Calculated properties

- InGaO3 (space group R32, No. 155): MACE-MPA-0 (machine-learned potential) elastic tensor component C44 66.25 GPa, Poisson's ratio (Hill) 0.318, longitudinal sound speed in the polycrystalline material 6.346 km s⁻¹, vt (polycrystal) 3.280 km s⁻¹, θD from the mean sound velocity 483.6 K
- TbYZr2Ru4Cu4 (space group P3m1, No. 156): PET-OMat-S (machine-learned potential) elastic tensor component C44 23.61 GPa, max. Γ phonon freq. (computed cell) 262.6 1/cm
- ordered Sc0.5In0.5N (space group P3m1, No. 156): r2SCAN+D3(BJ) elastic tensor component C44 53.78 GPa, Poisson's ratio (Hill) 0.346, longitudinal sound speed in the polycrystalline material 6.325 km s⁻¹, vt (polycrystal) 3.070 km s⁻¹, θD from the mean sound velocity 418.5 K
- MoGaSi (space group P3212, No. 153): PET-OMAD-S (machine-learned potential) elastic tensor component C44 101.6 GPa
- MnBiRu2O6 (space group R3, No. 146): CHGNet 0.3.0 (machine-learned potential) (remark: doubtful: it relaxed to a cell whose proportions differ from the given one's by over 8%) elastic tensor component C44 27.42 GPa, max. Γ phonon freq. (computed cell) 502.1 1/cm, Poisson's ratio (Hill) 0.407, longitudinal sound speed in the polycrystalline material 4.611 km s⁻¹, vt (polycrystal) 1.829 km s⁻¹, θD from the mean sound velocity 269.9 K
- AuCuSn2 (space group P-3m1, No. 164): PET-MAD-S 1.6 (machine-learned potential) elastic tensor component C44 31.14 GPa
- YScAl2O6 (space group R3): r2SCAN+rVV10 elastic tensor component C44 89.90 GPa, max. Γ phonon freq. (computed cell) 739.7 1/cm, enthalpy of mixing ΔH_mix from the R3 end members YAl3O6 and YSc3O6 69.70 meV/atom, Poisson's ratio (Hill) 0.290, longitudinal sound speed in the polycrystalline material 8.481 km s⁻¹, vt (polycrystal) 4.610 km s⁻¹
- In6N5P (space group P3m1): PET-OMat-S (machine-learned potential) elastic tensor component C44 37.01 GPa, Poisson's ratio (Hill) 0.319, empirical-model Hv 6.375 GPa
- Pb3STe2 (space group I4/mmm, No. 139): MACE-MPA-0 (machine-learned potential) elastic tensor component C44 12.23 GPa, Poisson's ratio (Hill) 0.281, longitudinal sound speed in the polycrystalline material 2.904 km s⁻¹, vt (polycrystal) 1.603 km s⁻¹, θD from the mean sound velocity 166.2 K
- ordered ZrNCl0.5Br0.5 (space group R3m, No. 160): SevenNet-l3i5+D3(BJ) (machine-learned potential) elastic tensor component C44 13.33 GPa, Poisson's ratio (Hill) 0.303
- ordered CdSe0.125S0.375Te0.5 (space group P3m1, No. 156): SevenNet-0 (machine-learned potential) elastic tensor component C44 9.14 GPa, max. Γ phonon freq. (computed cell) 230.3 1/cm, enthalpy of mixing ΔH_mix from the P3m1 end members Cd2SeTe and Cd2STe -0.654 meV/atom, Poisson's ratio (Hill) 0.380, longitudinal sound speed in the polycrystalline material 3.125 km s⁻¹, vt (polycrystal) 1.375 km s⁻¹
- Rb3AgCr2O8 (space group P-3m1): MACE-MPA-0 (machine-learned potential) elastic tensor component C44 5.11 GPa, max. Γ phonon freq. (computed cell) 940.1 1/cm